Computed values

Compound  Space group  Theory  Result
CaAl12Si4O27  P-3  r2SCAN  centroid of the Ca-projected phonon DOS 151 1/cm; centroid of the Al-projected phonon DOS 434 1/cm; centroid of the Si-projected phonon DOS 561 1/cm; centroid of the O-projected phonon DOS 550 1/cm
β-manganese(IV) oxide  P4$_2$/mnm  r²SCAN+U  centroid of the Mn-projected phonon DOS 336 1/cm; centroid of the O-projected phonon DOS 499 1/cm
Ca$_6$CoN$_5$  P6$_3$/mcm  r2SCAN  centroid of the Ca-projected phonon DOS 212 1/cm; centroid of the Co-projected phonon DOS 248 1/cm; centroid of the N-projected phonon DOS 388 1/cm
SrAg$_2$GeSe$_2$S$_2$  C2  r2SCAN  centroid of the Ag-projected phonon DOS 73 1/cm; centroid of the Sr-projected phonon DOS 82 1/cm; centroid of the Ge-projected phonon DOS 206 1/cm; centroid of the Se-projected phonon DOS 137 1/cm; centroid of the S-projected phonon DOS 225 1/cm
BaZn(SeO$_3$)$_2$  P2$_1$/c  r2SCAN  centroid of the Ba-projected phonon DOS 91 1/cm; centroid of the Zn-projected phonon DOS 177 1/cm; centroid of the Se-projected phonon DOS 250 1/cm; centroid of the O-projected phonon DOS 415 1/cm
CsErSiS$_4$  P2$_1$2$_1$2$_1$  r²SCAN+rVV10  centroid of the Cs-projected phonon DOS 56 1/cm; centroid of the Er-projected phonon DOS 99 1/cm; centroid of the Si-projected phonon DOS 405 1/cm; centroid of the S-projected phonon DOS 247 1/cm
BaGdCl$_5$  C2/c  r²SCAN+rVV10  centroid of the Ba-projected phonon DOS 79 1/cm; centroid of the Gd-projected phonon DOS 107 1/cm; centroid of the Cl-projected phonon DOS 168 1/cm
Zr2Ge  P-62m  r2SCAN  centroid of the Zr-projected phonon DOS 166 1/cm; centroid of the Ge-projected phonon DOS 175 1/cm
Te$_2$SO$_7$  Pmn2$_1$  r²SCAN+rVV10  centroid of the Te-projected phonon DOS 171 1/cm; centroid of the S-projected phonon DOS 659 1/cm; centroid of the O-projected phonon DOS 464 1/cm
CsK2Ag3Bi2  R-3m  r²SCAN+rVV10  centroid of the Cs-projected phonon DOS 53 1/cm; centroid of the K-projected phonon DOS 103 1/cm; centroid of the Ag-projected phonon DOS 79 1/cm; centroid of the Bi-projected phonon DOS 75 1/cm
Rb2NiF6  Fm-3m  r²SCAN+U  centroid of the Rb-projected phonon DOS 82 1/cm; centroid of the Ni-projected phonon DOS 397 1/cm; centroid of the F-projected phonon DOS 314 1/cm
AgZnPS$_4$  I$\bar{4}$  r2SCAN  centroid of the Ag-projected phonon DOS 73 1/cm; centroid of the Zn-projected phonon DOS 140 1/cm; centroid of the P-projected phonon DOS 400 1/cm; centroid of the S-projected phonon DOS 259 1/cm
BaFe$_2$Al$_9$  P6/mmm  r2SCAN  centroid of the Ba-projected phonon DOS 74 1/cm; centroid of the Fe-projected phonon DOS 236 1/cm; centroid of the Al-projected phonon DOS 250 1/cm
ordered W$_{0.5}$Mo$_{0.5}$Te$_{1.5}$Se$_{0.5}$  P3m1  r²SCAN+rVV10  centroid of the W-projected phonon DOS 150 1/cm; centroid of the Mo-projected phonon DOS 211 1/cm; centroid of the Te-projected phonon DOS 142 1/cm; centroid of the Se-projected phonon DOS 186 1/cm
glycine sodium nitrate  Cc  r2SCAN  centroid of the Na-projected phonon DOS 160 1/cm; centroid of the C-projected phonon DOS 896 1/cm; centroid of the O-projected phonon DOS 456 1/cm; centroid of the N-projected phonon DOS 827 1/cm; centroid of the H-projected phonon DOS 1746 1/cm
MgInGaSe$_4$  I$\bar{4}$  r²SCAN+rVV10  centroid of the Mg-projected phonon DOS 248 1/cm; centroid of the In-projected phonon DOS 127 1/cm; centroid of the Ga-projected phonon DOS 177 1/cm; centroid of the Se-projected phonon DOS 144 1/cm